Calculations on a neutral N vacancy (site 1 of 6) in Y3ScIn4Al4N12 [P3m1] (24-atom cell) with GGA-PBEsol yield a mean outward relaxation of the nearest neighbours around the defect of 0.052 Å and a greatest distance moved by any host atom of 0.112 Å. With GGA-PBEsol, we obtain for neutral Ge_Si in Ge1 Mg2 O6 Si1 [R3] (40-atom cell) a mean outward relaxation of the nearest neighbours around the defect of 0.084 Å and a greatest distance moved by any host atom of 0.100 Å. With GGA-PBE, we obtain for neutral V_O (site 1 of 4) in ordered Mg₀.₈₇₅Zn₀.₁₂₅O [C2/m] (32-atom cell) a mean outward relaxation of the nearest neighbours around the defect of 0.013 Å and a greatest distance moved by any host atom of 0.018 Å. Calculations on neutral Ga_Al (site 2 of 2) in Al1 Ga1 In1 N3 [P3m1] (36-atom cell) with GGA-PBEsol yield a mean outward relaxation of the nearest neighbours around the defect of 0.049 Å and a greatest distance moved by any host atom of 0.052 Å. With GGA-PBE, we obtain for neutral V_Se in antifluorite Li₂Se (48-atom cell) a mean outward relaxation of the nearest neighbours around the defect of -0.024 Å and a greatest distance moved by any host atom of 0.024 Å. Calculations on a neutral Pb vacancy in galena (PbS) [Fm-3m] (32-atom cell) with GGA-PBE yield a mean outward relaxation of the nearest neighbours around the defect of 0.071 Å and a greatest distance moved by any host atom of 0.078 Å. Calculations on a neutral Sn vacancy in Sn2GeSi5 [Cmm2] (32-atom cell) with r²SCAN yield a mean outward relaxation of the nearest neighbours around the defect of -0.388 Å and a greatest distance moved by any host atom of 0.620 Å. Calculations on a neutral Ge vacancy (site 3 of 4) in PbSiGe2 [P1] (32-atom cell) with r²SCAN yield a mean outward relaxation of the nearest neighbours around the defect of -0.291 Å and a greatest distance moved by any host atom of 0.579 Å. Calculations on neutral V_Al in Al1 As3 Ga2 [P3m1] (24-atom cell) with GGA-PBE yield a mean outward relaxation of the nearest neighbours around the defect of -0.161 Å and a greatest distance moved by any host atom of 0.249 Å. With GGA-PBEsol, we obtain for a neutral Ni vacancy (site 1 of 2) in CoNi3Si8 [Cmmm] (24-atom cell) a mean outward relaxation of the nearest neighbours around the defect of -0.069 Å and a greatest distance moved by any host atom of 0.171 Å. Calculations on neutral Li_Sn (next to 13 Li and 1 Sn) in Li7 Sn2 [Cmmm] (36-atom cell) with GGA-PBEsol yield a mean outward relaxation of the nearest neighbours around the defect of 0.071 Å and a greatest distance moved by any host atom of 0.135 Å. With GGA-PBEsol, we obtain for neutral V_Fe in L12 Fe₃Pt [Pm3̄m] (32-atom cell) a mean outward relaxation of the nearest neighbours around the defect of -0.048 Å and a greatest distance moved by any host atom of 0.070 Å. With r²SCAN, we obtain for neutral V_O (site 3 of 4) in akdalaite (HAl₅O₈) (28-atom cell) a mean outward relaxation of the nearest neighbours around the defect of -0.043 Å and a greatest distance moved by any host atom of 0.055 Å. With GGA-PBEsol, we obtain for neutral V_B (site 2 of 6) in B2 N1 P1 [Cm] (24-atom cell) (remark: doubtful: the result may have an error that comes from the set-up or the analysis) a mean outward relaxation of the nearest neighbours around the defect of 0.207 Å. Calculations on neutral Ni_Co in Co3 Ni1 Si8 [Pm3̄m] (24-atom cell) with GGA-PBE yield a mean outward relaxation of the nearest neighbours around the defect of 0.027 Å and a greatest distance moved by any host atom of 0.027 Å. With GGA-PBEsol, we obtain for neutral Si_Ge (next to 2 Ge, 3 Si and 5 W) in Ge1 Si1 W1 [Amm2] (24-atom cell) a mean outward relaxation of the nearest neighbours around the defect of -0.021 Å and a greatest distance moved by any host atom of 0.027 Å. Calculations on neutral Al_As in B3 AlAs (32-atom cell) with GGA-PBE yield a mean outward relaxation of the nearest neighbours around the defect of 0.097 Å and a greatest distance moved by any host atom of 0.097 Å. With r²SCAN, we obtain for neutral V_Al (site 1 of 3) in Al3 Ga2 In1 N6 [Cm] (36-atom cell) a mean outward relaxation of the nearest neighbours around the defect of 0.222 Å and a greatest distance moved by any host atom of 0.309 Å. Calculations on neutral V_Ca in Ca2 O8 Pt3 [R3̄m] (26-atom cell) with GGA-PBE yield a mean outward relaxation of the nearest neighbours around the defect of 0.102 Å and a greatest distance moved by any host atom of 0.157 Å. Calculations on neutral V_Pt in orthorhombic PtSi (32-atom cell) with GGA-PBEsol yield a mean outward relaxation of the nearest neighbours around the defect of -0.104 Å and a greatest distance moved by any host atom of 0.236 Å. With GGA-PBE, we obtain for a neutral Se vacancy in rock-salt SnSe [Fm-3m] (32-atom cell) a mean outward relaxation of the nearest neighbours around the defect of -0.193 Å and a greatest distance moved by any host atom of 0.509 Å. Calculations on neutral V_C (site 2 of 2) in Al1 C4 Si1 Ti6 [P6̄m2] (48-atom cell) with r²SCAN yield a mean outward relaxation of the nearest neighbours around the defect of 0.064 Å and a greatest distance moved by any host atom of 0.073 Å. With GGA-PBE, we obtain for neutral V_P in rock-salt SnP [Fm3̄m] (32-atom cell) a mean outward relaxation of the nearest neighbours around the defect of 0.027 Å and a greatest distance moved by any host atom of 0.027 Å. With GGA-PBEsol, we obtain for neutral V_Te in rock-salt PbTe (32-atom cell) a mean outward relaxation of the nearest neighbours around the defect of -0.118 Å and a greatest distance moved by any host atom of 0.444 Å.